CdMnPI in Cm was studied in DFT (PBEsol), where its electronic density of states near the Fermi level (within about 0.4 eV) equals 0.411 states/eV per atom and its largest local spin magnetic moment μ_spin equals 3.157 μB. gamma′-Fe₄C in Pm3̄m, no. 221 (FM spin arrangement) was studied in SCAN, where its electronic density of states near the Fermi level (within about 0.4 eV) equals 0.743 states/eV per atom, its spin polarisation near the Fermi level equals -57.16 % and its largest local spin magnetic moment μ_spin equals 3.098 μB. chromium nitride in I4/mmm, no. 139 was studied in DFT (PBEsol), where its electronic density of states near the Fermi level (within about 0.4 eV) equals 0.635 states/eV per atom and its largest local spin magnetic moment μ_spin equals 2.065 μB. In experiments on CrN (phase not stated), the ordered moment is 2.36 μB (for Cr, 4.2 K, low-temperature distorted phase, neutron diffraction). In3Al3N5P in P3m1 (+0.8% biaxial strain in the (0001) plane) was studied in DFT (r2SCAN), where its electronic density of states near the Fermi level (within about 0.4 eV) equals 0.081 states/eV per atom and its average in-plane stress (σ_xx + σ_yy)/2 (tensile > 0) equals 1.766 GPa. Within DFT (LDA), Ti₅SnN₆ in C2/m, no. 12 is found to have an electronic density of states near the Fermi level (within about 0.4 eV) of 0.450 states/eV per atom. Within DFT (LDA), WZr₂SnS₈ in Pm, no. 6 (at 4 gigapascals) is found to have an electronic density of states near the Fermi level (within about 0.4 eV) of 0.254 states/eV per atom. InMn₂AlSn₂ in P4mm, no. 99 (AFM stacking of FM (100) layers) was studied in DFT (LDA), where its electronic density of states near the Fermi level (within about 0.4 eV) equals 0.606 states/eV per atom, its largest local spin magnetic moment μ_spin equals 3.141 μB and its energy relative to the FM-initialized state equals 28.32 meV per Mn atom. Within DFT (PBEsol), MnCoPt₆ in P4mm, no. 99 (+0.5% strain applied along the [100] axis) is found to have an electronic density of states near the Fermi level (within about 0.4 eV) of 1.121 states/eV per atom, a largest local spin magnetic moment μ_spin of 3.648 μB, an energy relative to the unstrained structure of 0.262 meV per atom and a uniaxial stress (+ tensile, − compressive) of 1.109 GPa. Within r2SCAN+rVV10, alpha-Ta5Si3 in I4/mcm is found to have an electronic density of states near the Fermi level (within about 0.4 eV) of 0.346 states/eV per atom. Ca3Zn4As4 in Immm was studied in DFT (PBE), where its electronic density of states near the Fermi level (within about 0.4 eV) equals 0.190 states/eV per atom. Within DFT (r2SCAN), Ta4NbCr3C4 in Pm is found to have an electronic density of states near the Fermi level (within about 0.4 eV) of 0.534 states/eV per atom. Within DFT (PBE), AuNi2 in I4/mmm (no spin) (remark: doubtful) is found to have an electronic density of states near the Fermi level (within about 0.4 eV) of 1.532 states/eV per atom. Within DFT (r2SCAN), ordered CoGe₀.₂₅Si₀.₇₅ in P2₁, no. 4 (at 10 gigapascals) is found to have an electronic density of states near the Fermi level (within about 0.4 eV) of 0.306 states/eV per atom. Al4HfZrC5 in R3m (-1% biaxial strain in the (0001) plane) was studied in DFT (PBE), where its electronic density of states near the Fermi level (within about 0.4 eV) equals 0.154 states/eV per atom. Sr₂Hf₂Pb₂Bi in Cc, no. 9 (strained +4.5% in shear between [001] and [010]) was studied in rev-vdW-DF2, where its electronic density of states near the Fermi level (within about 0.4 eV) equals 0.720 states/eV per atom. WHf3O8 in P2/m was studied in WC, where its electronic density of states near the Fermi level (within about 0.4 eV) equals 0.414 states/eV per atom. Within DFT (r2SCAN), AuAg₉In₂ in P4/mmm, no. 123 ((100) in-plane biaxial strain of +2.4%) is found to have an electronic density of states near the Fermi level (within about 0.4 eV) of 0.251 states/eV per atom. Within DFT (LDA), Hf₃Ti₂NbN₆ in Amm2, no. 38 (strained +1.12% in shear between [001] and [010]) is found to have an electronic density of states near the Fermi level (within about 0.4 eV) of 0.351 states/eV per atom. Within AM05, Co2Pd3Si10 in I4/mmm (-1.6% biaxial strain in the (001) plane) is found to have an electronic density of states near the Fermi level (within about 0.4 eV) of 0.280 states/eV per atom. MoVTi₂Se₈ in P2/m, no. 10 was studied in DFT (PBE), where its electronic density of states near the Fermi level (within about 0.4 eV) equals 0.564 states/eV per atom, its spin polarisation near the Fermi level equals 17.37 % and its largest local spin magnetic moment μ_spin equals 0.937 μB. ordered Ta₀.₃₇₅Nb₀.₆₂₅N in P3m1, no. 156 (under biaxial strain of +3% in the (0001) plane, other dimensions fixed) was studied in DFT (r2SCAN), where its electronic density of states near the Fermi level (within about 0.4 eV) equals 0.090 states/eV per atom, its energy relative to the unstrained structure equals 47.29 meV per atom and its average in-plane stress (σ_xx + σ_yy)/2 (tensile > 0) equals 21.94 GPa. Within rev-vdW-DF2, VMoSe₄ in P2₁/m, no. 11 (using the WMoSe₄ cell parameters) is found to have an electronic density of states near the Fermi level (within about 0.4 eV) of 0.475 states/eV per atom, a spin polarisation near the Fermi level of 8.28 % and a largest local spin magnetic moment μ_spin of 0.730 μB. MnFe₃ in C2/m, no. 12 was studied in DFT (r2SCAN), where its electronic density of states near the Fermi level (within about 0.4 eV) equals 0.944 states/eV per atom and its largest local spin magnetic moment μ_spin equals 2.622 μB. TaNBr in P-3m1 (+1.5% biaxial strain in the (0001) plane) was studied in PBE+D3(BJ), where its electronic density of states near the Fermi level (within about 0.4 eV) equals 0.534 states/eV per atom, its energy relative to the unstrained structure equals 8.003 meV per atom and its average in-plane stress (σ_xx + σ_yy)/2 (tensile > 0) equals 4.787 GPa. Within DFT (PBE), WGeSi in Pmc2₁, no. 26 is found to have an electronic density of states near the Fermi level (within about 0.4 eV) of 0.120 states/eV per atom. Within DFT (r2SCAN), NbMo₂VS₈ in P6̄m2, no. 187 is found to have an electronic density of states near the Fermi level (within about 0.4 eV) of 0.198 states/eV per atom, a spin polarisation near the Fermi level of -31.09 % and a largest local spin magnetic moment μ_spin of 0.987 μB. MnCu7Sb4 in Amm2 (+2% uniaxial strain along [001]) was studied in DFT (PBE), where its electronic density of states near the Fermi level (within about 0.4 eV) equals 0.402 states/eV per atom, its spin polarisation near the Fermi level equals -15.85 %, its largest local spin magnetic moment μ_spin equals 3.189 μB, its energy relative to the unstrained structure equals 1.812 meV per atom and its uniaxial stress (+ tensile, − compressive) equals 1.801 GPa. PdPt₂Co₃O₆ in C2/m, no. 12 was studied in r2SCAN+rVV10 (remark: doubtful), where its electronic density of states near the Fermi level (within about 0.4 eV) equals 0.195 states/eV per atom. Within DFT (PBEsol), RhCo in P3m1, no. 156 (P3m1-ordered, unlike-pair fraction 12%) (remark: doubtful) is found to have an electronic density of states near the Fermi level (within about 0.4 eV) of 1.274 states/eV per atom and an E − E(P63/mmc ordering) of -0.880 meV per atom. ordered W₀.₂₅Mo₀.₇₅Te₂ in Pm, no. 6 (under biaxial strain of +3% in the (001) plane, other dimensions fixed) was studied in PBE+D3(BJ), where its electronic density of states near the Fermi level (within about 0.4 eV) equals 0.386 states/eV per atom, its energy relative to the unstrained structure equals 23.49 meV per atom and its average in-plane stress (σ_xx + σ_yy)/2 (tensile > 0) equals 5.018 GPa. Within DFT (r2SCAN), Fe3CoNi8 in P2/m is found to have an electronic density of states near the Fermi level (within about 0.4 eV) of 0.524 states/eV per atom, a spin polarisation near the Fermi level of -47.67 % and a largest local spin magnetic moment μ_spin of 3.091 μB. Within DFT (LDA), Ga6SbBi5 in Pmm2 is found to have an electronic density of states near the Fermi level (within about 0.4 eV) of 0.101 states/eV per atom.